First-principles data

## hydroxylated (101) face of α-cristobalite SiO₂ with 4.9 OH nm⁻² present as single silanols, band of the bend of OH bonded to Hf and Si (one mode per cell) at the reacting site after the step O-HfI3* + H2S → O-HfI2(SH)* + HI (earlier: HfI4 binds at O-H and loses I as HI), slab model with a cell area of 1.6 nm²
r2SCAN+rVV10 results
remark: such values missed their lab check in r2SCAN+rVV10; the product may have lower forms
harmonic vibrational wavenumber ν̃: 1088 cm⁻¹

## H–Si(100)(2×1) with one Si–H bond per dimer atom, band of the Si-H stretch of SiH bonded to three Si (4 modes per cell) at the reacting site after the step Si-H* + MoOCl4 → Si-MoOCl3* + HCl, slab model with a cell area of 1.2 nm²
DFT (PBEsol) results
remark: the product may have lower forms
intensity-weighted centroid of the harmonic frequencies: 2110 cm⁻¹

## hydroxylated (1̄11)-oriented monoclinic HfO₂ surface with 2.3 × 10¹⁴ terminal and 2.3 × 10¹⁴ bridging OH per cm², band of the skeletal bend at C bonded to Mo and O (mixed with the skeletal bend at Mo bonded to five C and O; the 2nd highest in wavenumber of 4 such; one mode per cell) at the reacting site after the step Mo(CO)6 → Mo(CO)5* + CO, slab model with a cell area of 1.3 nm²
r2SCAN+rVV10 results
remark: such values missed their lab check in r2SCAN+rVV10; the product may have lower forms
harmonic vibrational wavenumber ν̃: 473 cm⁻¹
harmonic wavenumber with deuterium substituted for hydrogen: 472 cm⁻¹